First-principles data

- Ag-In-Sn compound AgInSn (Cm): PBE (remark: doubtful) Fermi-surface average of v_F 10.10 10⁵ m/s
- Pt-Cu compound PtCu5 (Cmmm), (010)-oriented surface, slab thickness = 5.4 Å: r2SCAN average nearest-neighbor distance 2.559 Å, extent of the slab's atomic coordinates along the surface normal 3.568 Å, shortest interatomic distance d_min 2.558 Å
- wurtzite ZnSe (P6_3mc): r2SCAN a-axis length 3.998 Å, cell parameter along the c axis 6.571 Å, ρ 5.270 g cm⁻³, average nearest-neighbor distance 2.452 Å, shortest interatomic distance d_min 2.452 Å [measured: a = 3.98, c = 6.53 Å (wurtzite), density = 5.266 g/cm³ (wurtzite)]
- hexagonal La2O3 (P-3m1), (0001)-oriented surface, slab thickness = 12.1 Å: PBE E_vac − E_VBM 5.47 eV
- hexagonal ReB2 (P63/mmc), Ga substituting for B, 1 in 16: r2SCAN a-axis length 2.946 Å, cell parameter along the c axis 7.589 Å, ⟨d⟩ from the doped site to its 3 NNs 2.024 Å, atomic volume change ΔΩ/Ω_0 4.367 %
- hafnium titanium carbide Hf2TiC3 (P-3m1): PET-OMat-S (machine-learned potential) bulk modulus B_0 232 GPa
- tungsten titanium oxide WTiO4 (Imm2), (100)-oriented surface, slab thickness = 8.0 Å: r2SCAN magnetization M 0.33 μB per atom
- Ge2SnSiO8 (P1): RPBE (remark: doubtful: it includes the strain energy of another functional's geometry) enthalpy of formation -1.70 eV/atom
- YMnCo (Imma), neutral Y vacancy, 36-atom cell, from the pure elements: MACE-MPA-0 (machine-learned potential) defect formation enthalpy ΔH_f 1.18 eV
- NaH (Fm-3m): HSE06@PBE computed largest spacing between adjacent energy levels near the Fermi level 4.855 eV, computed electronic gap between occupied and empty levels 4.855 eV
- magnesium yttrium carbide MgY2C2 (P-6m2), (11-20)-oriented surface, slab thickness = 5.6 Å: r2SCAN density of states within about 0.2 eV of the Fermi energy 0.495 states/eV per atom
- SnSi2Ge3 (P3m1): PET-MAD-S 1.6 (machine-learned potential) G_VRH 37.06 GPa, VRH-averaged elastic modulus E 93.77 GPa, C11 119.3 GPa, C12 41.80 GPa, C13 35.10 GPa, C33 136.8 GPa